Calculated properties

4H-SiC (P63mc) with Se on 1.56% of the Si sites (7.6×10²⁰ cm⁻³), periodic array of neutral dopants, site beside 4 C (quasi-cubic), at the undoped r2SCAN lattice, site symmetry 3m, no spin-orbit coupling
functional: LAK on r2SCAN geometries
remark: not checked against measurements; another form is close in energy, and other methods may prefer it
energy shift on doping of the lowest component of the split conduction band minimum: -0.142 eV
unfolding weight of the lowest-energy CBM sublevel: 73 %
energy of the second-lowest split conduction-band-edge level in the doped crystal relative to the undoped edge: 0.091 eV
spectral weight carried by the second-lowest level arising from the conduction-band-edge splitting: 16 %

tetragonal TiSrO3, substitutional Ag impurity at the Ti site (Ag_Ti), charge -2, spin 1/2, about Ci symmetry, nucleus: O with 2 Ti at 1.88 to 2.01 Å and 2 Sr at 2.57 to 2.65 Å, 5.9 Å from the atom with the most spin, mean of 2 alike
functional: r2SCAN on HSE06 geometries
remark: some of the distortion may be the host's own
¹⁷O NQCC: -0.68 MHz
local spin population from Voronoi analysis: 0.005 electrons

amorphous phase of GeSe, one Ar atom, at one cell's bottleneck, in a ring of 10 Ge and 6 Se atoms, centred 2.32 Å from the nearest atom of the undisturbed glass, closest contact Ar to Se 2.97 Å
functional: transition-state theory on r2SCAN+rVV10
remark: not checked against measurements; a learned potential made the glass; the top is approximate, as no saddle converged; uncertain by an order of magnitude or more; a real film may be far more permeable
common logarithm of that cell's permeation coefficient in mol/(m s Pa) for a dilute gas at 25 °C: -31.6
common logarithm of that cell's permeation coefficient in mol/(m s Pa) for a dilute gas at 200 °C: -25.2
common logarithm of that cell's permeation coefficient in mol/(m s Pa) for a dilute gas at 400 °C: -21.9

w-AlN with 6.25% Hf and 2.08% compensating vacancies on the cation sublattice, (0001) thin film, in-plane biaxial strain -3%, one Al44Hf3N48 quasirandom supercell, homogeneous ferroelectric switching along the path through the planar h-BN-like configuration
functional: HSE06 on r2SCAN+rVV10 geometries
calculated energy band gap (at the transition state): 4.03 eV

P-AlS/HfS2 with GaSe-type AlS above HfS2, AbC BccB stacking, sites labeled bottom to top, uppercase for anions and lowercase for cations, strained to the same lattice parameter
functional: r2SCAN+rVV10
remark: not checked against measurements
energy relative to AbC AbbA stacking: 9.31 meV per unit cell
interlayer gap Δz between the interfacial atomic planes: 3.215 Å
potential step (top vacuum minus bottom vacuum): 28.6 mV
wavenumber of the rigid-layer shear mode: 14.7 cm⁻¹
rigid-layer compressional mode frequency: 35.3 cm⁻¹
bottom-to-top interlayer electron transfer Δn: -0.82 ×10¹² cm⁻²

cubic Y2O3, Ca–N defect pair (Ca_Y–N_O), charge +1, C1 symmetry, local vibrational mode: the only one, mainly a stretch of O-N
functional: r²SCAN
fractional contribution of the defect's nitrogen atom to the kinetic energy of the mode: 0.55
fractional contribution to the kinetic energy of the mode from one oxygen atom located 1.40 Å from the defect nitrogen: 0.44
displacement angle θ relative to ⟨110⟩ (defect N): 10 deg

SiMe2(NMe2)2 adsorbed on hydroxylated wurtzite ZnO(0001), with 5.6 bridging OH per nm², coverage 0.92 per nm², intact
functional: HSE06-D3//r2SCAN+rVV10
remark: not checked against measurements; the slab has an unscreened polarization field; a bond of the surface opens
ΔE_ads (negative means binding): -1.40 eV

gaseous Zr(NHMe)(NMe2)3, name: tris(dimethylamido)(methylamido)zirconium
functional: binary-encounter-Bethe (BEB) theory on G0W0 levels//ωB97X-D3(BJ)
remark: not checked against measurements
Maxwellian-averaged ionization rate coefficient at an electron temperature of 2 eV: 1.8e-15 m³/s
Maxwellian-averaged ionization rate coefficient at an electron temperature of 3 eV: 1.1e-14 m³/s
Maxwellian-averaged ionization rate coefficient at an electron temperature of 5 eV: 6.1e-14 m³/s
Maxwellian-averaged ionization rate coefficient at an electron temperature of 10 eV: 2.8e-13 m³/s

Al(CH3)2Cl* + CuI* → Al(CH3)2ClI* + Cu* step on the (001) facet of the η2 phase of CuAl with Al/Cu termination, Miller indices referred to axes b < c < a
functional: optB88-vdW//rev-vdW-DF2
remark: this method puts whole depositions too far uphill
reaction energy relative to isolated adsorbed species, without coadsorbate interactions: 0.53 eV

CH3CH2I* → CH2CH2I* + H* on Ru(0001) already carrying 2.9 × 10¹⁴ CH2CHCH2/cm², slab cell with a surface area of 1.02 nm²
functional: harmonic transition-state theory on r2SCAN+rVV10//rev-vdW-DF2
remark: the same calculation in rev-vdW-DF2 missed its lab check on clean surfaces' barriers
log10 of the forward rate constant in s⁻¹ at 200 °C: 4.2
log10 of the forward rate constant in s⁻¹ at 300 °C: 5.6
log10 of the forward rate constant in s⁻¹ at 400 °C: 6.6

a-InGaZnO (In:Ga:Zn = 1:4:1), In atom (neighbours O at 2.12, 2.12, 2.50, 2.58 and 2.65 Å; H at 2.02 Å; nearest metal Ga at 3.03 Å; 1.86 Å from the defect) with the most spin in its sphere at an O vacancy holding one H (charge 0; as H on metal; the missing O was bonded to 1 In, 1 Ga and 1 Zn; nearest metals In at 1.9 Å, Ga at 1.9 Å, Zn at 2.3 Å, Ga at 3.5 Å and Ga at 3.7 Å)
functional: HSE06 on r2SCAN geometries
remark: not checked against measurements; a learned potential made the glass; it may ionize in a larger cell; this method's Ga and In couplings were 30 to 70% too small in two measured radicals; the isotropic part lacks core polarization; this form is never the stable one in HSE06
¹¹⁵In isotropic hyperfine coupling constant: 6445 MHz
¹¹⁵In A-tensor principal value (smallest by absolute value): 6405 MHz
A_mid(¹¹⁵In) (hyperfine principal value of intermediate magnitude): 6409 MHz
principal ¹¹⁵In hyperfine coupling constant of greatest magnitude: 6522 MHz

ZrB2 (space group P6/mmm), Mg diffusing by the vacancy mechanism, on the Zr sublattice, in a pair with one Zr vacancy
functional: r²SCAN
Q_Bader(Mg), lowest-energy state: 1.68 e
Mg magnetic moment in the lowest-energy configuration: 0 μB
defect relaxation volume in the ground state: -5.3 Å3
shortest Mg–B interatomic distance in the most stable configuration: 2.50 Å
shortest Mg–Zr interatomic distance in the most stable configuration: 3.15 Å

Sc on Hf's site near the interface of amorphous HfO2 on amorphous InGaZn4O7, 0.7 Å into the amorphous HfO2 from interface 1, at a site bonded to 5 O, Fermi level at the VBM of amorphous InGaZn4O7, against hcp Sc and hcp Hf
functional: HSE06
remark: one site in one model; a hybrid's energy for a metal is a doubtful reference; not checked against measurements
defect formation energy in charge state +1: 0.26 eV
defect formation energy in charge state 0: 1.88 eV
defect formation energy in charge state -1: 3.31 eV

gas-phase dissociative electron attachment e⁻ + Ti(GeH3)(NMe2)3 → Ti(GeH3)(NMe2)2⁻ + NMe2
functional: PBE0-D3(BJ)//ωB97X-D3(BJ)
remark: not checked against measurements
thermochemical threshold at 0 K: 2.56 eV

InP, N–H defect pair (N_P–H_i), charge +1, C3v symmetry, local vibrational mode: the 2nd highest of 4, a bend or wag of H across its bond to N, 2-fold degenerate
functional: PBEsol at r2SCAN's lattice
harmonic vibrational frequency (64-site supercell, single k-point): 805 cm⁻¹

thermal ALD of HfSi on Si-terminated HfSi(210) (axes b < c < a) from Hf(CH3)2Cp2, then SiH4, then H2, doses: 10 Pa for 2 s then 100 Pa for 10 s then 100 Pa for 10 s, with 5 s purges
functional: a mean-field microkinetic model on RPBE//rev-vdW-DF2 (worse than guessing on published processes)
remark: this model missed its lab check; the model has no sink for the precursor's carbon, so any that stays limits growth; no growth of HfSi; that may be false, as this functional puts deposition too far uphill
net Hf GPC at 100 °C: 0.00 atoms/nm²
net Si GPC at 100 °C: 0.00 atoms/nm²
net Hf GPC at 200 °C: 0.00 atoms/nm²
net Si GPC at 200 °C: 0.00 atoms/nm²
net Hf GPC at 300 °C: 0.00 atoms/nm²
net Si GPC at 300 °C: 0.00 atoms/nm²

zinc- and hafnium-codoped wurtzite GaN, with 8.33% and 8.33% of cation sites occupied, respectively, (0001) thin film, in-plane biaxial strain +2%, one Ga40Zn4Hf4N48 quasirandom supercell, homogeneous ferroelectric switching along the path through the planar h-BN-like configuration
functional: PBEsol
remark: not checked against measurements
barrier height for polarization switching: 341.2 meV per formula unit
E_reversed − E_initial (dopants fixed in place): -1.1 meV per formula unit
half of the polarisation reversal 2P_s along the c-axis: 118.8 μC/cm2

vapor-phase ligand metathesis of SiBr3CH3 with Al(CH3)3 giving SiBr2(CH3)2 and Al(CH3)2Br
functional: r2SCAN-D4//ωB97X-D3(BJ)
remark: not checked against measurements
enthalpy of the singlet transition state relative to the separated reactants at 298 K: 75.1 kJ/mol

amorphous In-Ga-Zn oxide (In:Ga:Zn = 10:1:1), Ga atom (bonded to 4 O; 3.32 Å from the defect) at interstitial H (charge -1; as H on metal; nearest metals In at 1.8 Å, Zn at 2.7 Å, In at 2.9 Å, In at 3.3 Å and Ga at 3.3 Å)
functional: LAK on r2SCAN geometries
remark: such values missed their lab check; a learned potential made the glass; the structure isn't a minimum in HSE06; usually not the lowest form at this charge
⁷¹Ga C_Q: 12.9 MHz

(101) surface of α-cristobalite SiO2 with 4.9 Q³ silanols/nm², band of the O-H stretch of hydrogen-bonded OH bonded to Si (the lower in wavenumber of 2 such; one mode per cell) at the reacting site after the step O-H* + SiMe3(NC4H8) → O-SiMe2(NC4H8)* + CH4, 1.6 nm² per periodic cell
functional: rev-vdW-DF2
remark: not checked against measurements; the product may have lower forms
IR band intensity per simulation cell (electric field along the surface normal): 1200 km/mol

a-In-Zn-O (cation ratio In:Zn = 2:1), O atom (bonded to 4 In; 3.55 Å from the defect) at two interstitial H from a split H2 (charge 0; as one H on metal and a hydroxyl; the metals nearest to either H are Zn at 1.6 Å, Zn at 2.4 Å, In at 2.5 Å, Zn at 2.6 Å and In at 2.7 Å)
functional: r²SCAN
remark: not checked against measurements; a learned potential made the glass; with the core hole its sign may differ
O 1s BE shift (initial state only) vs. mean O BE of the defect-free film: -0.13 eV
initial-state O 1s core-level binding energy shift relative to the same atom in the defect-free structure: 0.11 eV

monoclinic ZrO2 (space group P21/c), F–Ga defect pair (F_O–Ga_Zr), charge -1, spin 1/2, on the O site with 3 Zr at a mean 2.09 Å, about C1 symmetry, nucleus: Zr with 7 O at 2.03 to 2.30 Å, 3.44 Å from the atom with the most spin
functional: DD-PBE0 on HSE06 geometries
remark: this charge is never the stable one; the isotropic part is numerically unsure by about 3 MHz; the isotropic part lacks core polarization
a_iso(⁹¹Zr): 5.16 MHz

gas-phase ion-pair formation e⁻ + SnMe(NMe2)3 → SnMe(NMe2)2⁻ + NMe2⁺ (rearranged) + e⁻
functional: PBE0-D3(BJ)//ωB97X-D3(BJ)
remark: not checked against measurements
thermochemical threshold at 0 K: 6.39 eV

4H-SiC (space group P63mc), F on C's site next to vanadium (V, which isn't a vacancy) on Si's site, 4H polytype, charge +2, spin 1, on the hexagonal site of C and the quasi-cubic site of Si, about C1 symmetry, nucleus: F with 1 Si at 1.86 Å and 1 V at 2.06 Å, part of the defect, 2.06 Å from the atom with the most spin
functional: HSE06
local spin population from Voronoi analysis: 0.048 electrons
l = 1 component of the spin population in the atom's PAW sphere: 0.004 electrons

rock-salt MgO:Ga with 4 Ga substituting for Mg and 2 Mg vacancies, 16 formula units, most stable of the configurations tested, unstressed C2/m structure
functional: HSE06 on r2SCAN+rVV10 geometries
remark: not checked against measurements
calculated energy band gap: 5.57 eV

anatase TiO2(001) with a terminal hydroxyl coverage of 4.7 OH/nm², reaction O-H* + SiH3(NiPr2) → O-SiH3* + HNiPr2 (first ligand exchange), in-plane supercell area 1.28 nm²
functional: rev-vdW-DF2//r2SCAN+rVV10
remark: r2SCAN+rVV10 missed its lab check on barriers; a barrierless path may exist; a higher saddle may lie on the way; the saddle covers only a later part of the step
activation energy from the start of the reaction path: 0.08 eV
energy of the transition state above the separated reactants: -0.82 eV
energetic span of the reaction path, desorption included (largest rise from any state to a later one): 0.34 eV

a-InGaZnO (In:Ga:Zn = 1:1:4), Zn atom (bonded to 4 O; 3.88 Å from the defect) at an O vacancy (charge +2; the missing O was bonded to 1 In and 2 Zn; nearest metals Zn at 1.9 Å, Zn at 2.2 Å, Zn at 2.6 Å, In at 3.0 Å and In at 3.4 Å)
functional: r²SCAN
remark: such values missed their lab check; a learned potential made the glass
C_Q (e²qQ/h) of ⁶⁷Zn: -15.2 MHz
EFG asymmetry parameter η: 0.67

the reaction CHCCHCHO* → CHCCHCO* + H* on Rh(100)
functional: harmonic transition-state theory on RPBE//rev-vdW-DF2
log10 of the forward rate constant in s⁻¹ at 200 °C: 11.0
log10 of the forward rate constant in s⁻¹ at 300 °C: 11.5
log10 of the forward rate constant in s⁻¹ at 400 °C: 11.9
log10 kb (s⁻¹ per site, unit coverages) at 300 °C: 8.0

H interstitial in amorphous In-W-Zn-O (In:W:Zn = 3:1:2), sample-averaged
functional: HSE06 (relaxed in HSE06) + transition-state theory with r2SCAN prefactors
remark: a learned potential made the glass; the activation energy is too high, to judge by measurements on In-Ga-Zn oxides
log10(D [cm²/s]) (q = +1, T = 100 °C): -17.7
log10(D [cm²/s]) (q = +1, T = 200 °C): -14.3
log10(D [cm²/s]) (q = +1, T = 300 °C): -12.2
log10(D [cm²/s]) (q = +1, T = 400 °C): -10.7

ZrSiO4 (space group I41/amd), F on O's site next to P on Si's site, in its lowest form at each charge
functional: HSE06
remark: the pair may not be bound; not checked against measurements
(+2/0) thermodynamic transition level above the valence band edge: 3.89 eV
dε(+2/0)/dP, referenced to the VBM: 2 meV/GPa
pressure coefficient of the energy separation from the (+2/0) level up to the CBM: 25 meV/GPa

the reaction IrCp(CO)2* → Ir(CO)2* + (Cp)* on Ir(111) precovered with 1.9 (Cp) per nm², 1.61 nm² cell
functional: harmonic transition-state theory on r2SCAN+rVV10//rev-vdW-DF2
remark: the same calculation in rev-vdW-DF2 missed its lab check on clean surfaces' barriers; the layer has a lower arrangement that the search missed; may be too fast, as any rise to the separated fragments isn't counted
log10 of the reactive uptake coefficient at 300 °C, excluding site blocking by the layer: 0.0

additional H atom adsorbed on the Al-terminated (110) surface of Al3Ta carrying 21.5 preadsorbed H per nm², slab cell with a surface area of 1.4 nm²
functional: rev-vdW-DF2
remark: this method missed its lab check on clean surfaces; the layer rearranges into a higher form than its reference, and a lower one may exist; the layer is metastable
formation energy E_f with respect to gaseous H2: 0.29 eV
adsorption energy relative to that on the clean surface (positive = destabilized): 0.22 eV